{"compound": "HF attack on Ga(OH)2(H2O)–OZn(OH)(H2O)2 with rupture of the Ga–O bond in aqueous solution (molecular model of indium, gallium, zinc or tin oxides such as IGZO or ITO)", "system": "extra explicit waters: 3, etchant: 1 M, path: new group binds to the metal first", "method": "ωB97M-V/SMD//B3LYP-D4", "remark": "this method missed its lab check; the metal has fewer neighbors than in many solids, so may react far more easily than its film; the metal may hold too few waters; ωB97M-V's barriers on metals are below measured ones; forms with a further bridge, which can be much lower, were left out", "effective activation Gibbs energy at 25 °C (maximum rise above the lowest preceding minimum, reactants included) [kJ mol⁻¹]": 25.0, "log10 k (Eyring, per bond, k in s⁻¹, 25 °C, 1 M etchant)": 8.4}
{"compound": "Au5K", "space_group": "P6/mmm", "system": "relaxed using the r2SCAN functional", "method": "r2SCAN + Boltzmann transport with a constant mean free path", "remark": "this method missed its lab check", "low-field ordinary Hall constant at 295 K for a field applied along the a direction (positive if hole-like) [×10⁻¹⁰ m³/C]": -2.22, "ordinary part of the weak-field Hall coefficient at 295 K for H//c (RH < 0 if electron-like) [×10⁻¹⁰ m³/C]": -4.43, "low-field ordinary Hall constant at 295 K, averaged over field directions (positive if hole-like) [×10⁻¹⁰ m³/C]": -2.96}
{"compound": "Cu (copper)", "space_group": "Fm-3m", "system": "freestanding 0.72 nm (100) film, slab of 4 atomic layers, ordered H adlayer (7.8 atoms/nm²) on the top surface", "method": "DFT-r2SCAN", "remark": "this method missed its lab check on elements' work functions", "mean work function φ (upper and lower surfaces) [eV]": 4.60}
{"compound": "interstitial C at the coincidence interface of tetragonal MoSi2(110) with Ti-terminated TiN(111)", "system": "most stable interstitial site, one solute atom per 0.71 nm², matched at 4:9 surface cells, rotated by 0.1°, TiN strained by 0.9% and 0.6%", "method": "DFT-r2SCAN", "remark": "not checked against measurements; an idealized interface, with no sites tried inside the TiN", "ΔE for moving the solute from an interstitial site in bulk MoSi2 to the segregation site (negative = downhill) [eV]": -3.80}
{"compound": "CH3C(O)CHCCHC* dissociation to CH2C(O)CHCCHC* + H* at the (0001) surface of ruthenium", "method": "rev-vdW-DF2", "d(C–H) at the transition state for the bond being cleaved [Å]": 1.50, "magnitude of the imaginary frequency at the transition state in the rigid-slab approximation [cm⁻¹]": 967, "q_Bader(ads) at the TS [e]": -1.32, "ZPE correction to the forward barrier [eV]": -0.15}
{"compound": "OSG network (SiCOH) of composition Si30C10O55H30 with a third as many CH3 groups as silicon atoms", "system": "one H2 molecule", "method": "rev-vdW-DF2 on r2SCAN+rVV10 geometries", "remark": "not checked against measurements; the glass is a bond-switching model", "median lowest-site insertion energy E_ins (5 cells, free-gas reference, negative = bound) [eV]": -0.12}
{"compound": "bare Si0.5Ge0.5(100), with buckled dimers (p(2×2))", "system": "one impact of a neutral 25 eV Ar atom, incident along the normal, on a line that passes 0.68 Å from Ge 4.4 Å below the top and 1.25 Å from Si 5.8 Å below the top, slab at 0 K, at the moment of the greatest force on the projectile", "method": "r2SCAN molecular dynamics", "remark": "one trajectory, not a mean", "force on the bombarding species [eV/Å]": 33.0, "d(projectile–nearest Ge) [Å]": 1.61, "E_kin of the projectile [eV]": 2.17}
{"compound": "a-AlN", "system": "one He atom, at the bottleneck found in one amorphous cell, encircled by 4 Al and 4 N atoms, centered 1.69 Å from the closest unperturbed network atom, He and Al making the closest contact at 1.80 Å", "method": "transition-state theory on r2SCAN+rVV10", "remark": "not checked against measurements; a learned potential made the glass; bonds of the glass change; counted from a lower form of the glass; uncertain by an order of magnitude or more; a real film may be far more permeable", "decimal logarithm of the permeability P (mol m⁻¹ s⁻¹ Pa⁻¹) of that simulation cell in the dilute-gas limit at 25 °C": -55.0, "decimal logarithm of the permeability P (mol m⁻¹ s⁻¹ Pa⁻¹) of that simulation cell in the dilute-gas limit at 200 °C": -39.6, "decimal logarithm of the permeability P (mol m⁻¹ s⁻¹ Pa⁻¹) of that simulation cell in the dilute-gas limit at 400 °C": -31.8}